Calculated properties

With rev-vdW-DF2, we obtain for adsorbed HI on bare Mo(110) (adsorbed without dissociation, 0.89/nm²) (remark: at best metastable, as a reacted form is lower in r2SCAN+rVV10) a length of the shortest adsorbate-to-surface I-Mo bond of 2.81 Å.
With rev-vdW-DF2, we obtain for SiI3OH adsorbed on Si-terminated Mo5Si3(110) a d(I_ads–Mo_surf), shortest of 2.82 Å, a d_O–H of the adsorbed species of 0.99 Å, a d_O–Si of the adsorbed species of 1.62 Å and a d_max(Si-I) within the adsorbate of 2.65 Å.